Within PBEsol ΔSCF on r2SCAN+rVV10 geometries, a surface C atom (bonded to 3 H and Si; 0.7 Å below the surface's top heavy atom; one of 6 alike) of non-crystalline SiO₂ carrying 4.1 Si-CH₃ terminations per nm² of surface (remark: its lab check passed, but had no case like this; one small patch, and a learned potential made the glass) is found to have a C 1s binding energy (referenced to the vacuum level, calibrated to one measured line) of 289.33 eV.